Simulation summary

Crystal	Case	Theory	Remark	Result
bulk SnO₂ (P42/mnm) in which Se substitutes for 2.08 mol% of the O (dopant density 1.1×10²¹ cm⁻³)	periodic array of neutral dopants, at the undoped r2SCAN lattice, site symmetry m, no spin-orbit coupling	HSE06 on r²SCAN geometries	not checked against measurements; another form is close in energy, and other methods may prefer it	calculated mean energy of the lowest impurity band in the gap (above the valence band edge) 0.49 eV; calculated bottom of the lowest impurity band in the gap (above the valence band edge) 0.43 eV; calculated top of the lowest impurity band in the gap (above the valence band edge) 0.57 eV; filling of the lowest impurity band in the gap 100 %; share on Se of the lowest impurity band in the gap 27 %; share on Se's neighbors of the lowest impurity band in the gap 11 %
3C polytype of SiC (F-43m) with tin substituting for 3.12% of the carbon at a dopant density of 1.5×10²¹ cm⁻³	periodic array of neutral dopants, at the undoped r2SCAN lattice, no spin-orbit coupling	LAK on r²SCAN geometries	not checked against measurements; the valence band edge is ill-defined	calculated mean energy of the lowest impurity band in the gap (above the valence band edge) 0.59 eV; calculated bottom of the lowest impurity band in the gap (above the valence band edge) 0.43 eV; calculated top of the lowest impurity band in the gap (above the valence band edge) 1.10 eV; filling of the lowest impurity band in the gap 100 %; share on Sn of the lowest impurity band in the gap 35 %; share on Sn's neighbors of the lowest impurity band in the gap 22 %
3C-SiC (F-43m) at a substitutional Sn doping level of 7.6×10²⁰/cm³ (1.56% of C sites)	periodic array of neutral dopants, at the undoped r2SCAN lattice, no spin-orbit coupling	TASK on r²SCAN geometries	not checked against measurements	calculated mean energy of the lowest impurity band in the gap (above the valence band edge) 0.74 eV; calculated bottom of the lowest impurity band in the gap (above the valence band edge) 0.54 eV; calculated top of the lowest impurity band in the gap (above the valence band edge) 1.24 eV; filling of the lowest impurity band in the gap 100 %; share on Sn of the lowest impurity band in the gap 34 %; share on Sn's neighbors of the lowest impurity band in the gap 21 %
3C polytype of SiC (F-43m) with bismuth substituting for 3.12% of the carbon at a dopant density of 1.5×10²¹ cm⁻³	periodic array of neutral dopants, at the undoped r2SCAN lattice, no spin-orbit coupling	TASK on r²SCAN geometries	not checked against measurements; the valence band edge is ill-defined	calculated mean energy of the lowest impurity band in the gap (above the valence band edge) 0.06 eV; calculated bottom of the lowest impurity band in the gap (above the valence band edge) -0.15 eV; calculated top of the lowest impurity band in the gap (above the valence band edge) 0.65 eV; filling of the lowest impurity band in the gap 100 %; share on Bi of the lowest impurity band in the gap 30 %; share on Bi's neighbors of the lowest impurity band in the gap 16 %
monoclinic β polymorph of Ga₂O₃ (C2/m) with O-site S doping (site fraction 5.56%, dopant density 3.2×10²¹/cm³)	periodic array of neutral dopants, site beside 3 Ga (1 of them tetrahedral), at the undoped r2SCAN lattice, no spin-orbit coupling	LAK on r²SCAN geometries	not checked against measurements; the valence band edge is ill-defined	calculated mean energy of the lowest impurity band in the gap (above the valence band edge) 0.23 eV; calculated bottom of the lowest impurity band in the gap (above the valence band edge) 0.04 eV; calculated top of the lowest impurity band in the gap (above the valence band edge) 0.40 eV; filling of the lowest impurity band in the gap 100 %; share on S of the lowest impurity band in the gap 29 %; share on S's neighbors of the lowest impurity band in the gap 9 %
SnO2 (P42/mnm) with S on 2.08% of the O sites (1.1×10²¹ cm⁻³)	periodic array of neutral dopants, at the undoped r2SCAN lattice, site symmetry m, no spin-orbit coupling	HSE06 on r²SCAN geometries	not checked against measurements; another form is close in energy, and other methods may prefer it	calculated mean energy of the lowest impurity band in the gap (above the valence band edge) 0.10 eV; calculated bottom of the lowest impurity band in the gap (above the valence band edge) 0.06 eV; calculated top of the lowest impurity band in the gap (above the valence band edge) 0.17 eV; filling of the lowest impurity band in the gap 100 %; share on S of the lowest impurity band in the gap 23 %; share on S's neighbors of the lowest impurity band in the gap 9 %
monoclinic β polymorph of Ga₂O₃ (C2/m) with O-site Se doping (site fraction 2.78%, dopant density 1.6×10²¹/cm³)	periodic array of neutral dopants, site beside 3 Ga (1 of them tetrahedral), at the undoped r2SCAN lattice, no spin-orbit coupling	DFT-r2SCAN	not checked against measurements	calculated mean energy of the lowest impurity band in the gap (above the valence band edge) 0.34 eV; calculated bottom of the lowest impurity band in the gap (above the valence band edge) 0.10 eV; calculated top of the lowest impurity band in the gap (above the valence band edge) 0.62 eV; filling of the lowest impurity band in the gap 100 %; share on Se of the lowest impurity band in the gap 25 %; share on Se's neighbors of the lowest impurity band in the gap 10 %
As-substituted 4H-SiC (P63mc, 6.25% of C atoms replaced, dopant density 3.0×10²¹ cm⁻³)	periodic array of neutral dopants, site beside 4 Si (hexagonal), at the undoped r2SCAN lattice, site symmetry 3m, no spin-orbit coupling	HSE06 on r²SCAN geometries	not checked against measurements; another form is close in energy, and other methods may prefer it; its carriers are neither clearly free nor bound; the valence band edge is ill-defined	calculated mean energy of the lowest impurity band in the gap (above the valence band edge) 0.16 eV; calculated bottom of the lowest impurity band in the gap (above the valence band edge) -0.70 eV; calculated top of the lowest impurity band in the gap (above the valence band edge) 0.78 eV; filling of the lowest impurity band in the gap 100 %; share on As of the lowest impurity band in the gap 29 %; share on As's neighbors of the lowest impurity band in the gap 19 %